Calculated properties

Interstitial Li at the C core of the basal 90° Shockley partial in SiC (space group P63mc) (4H polytype, Burgers vector 1/3⟨1-100⟩, line along ⟨11-20⟩, glide plane (0001), core structure: glide set, with the double-period reconstruction, one defect per 12.3 Å of line) was studied in dielectric-dependent r2SCAN hybrid on r2SCAN geometries (remark: the same calculation in r2SCAN missed its lab check in Si), where its binding energy to the dislocation in charge state +1 (positive = attractive) equals 0.88 eV.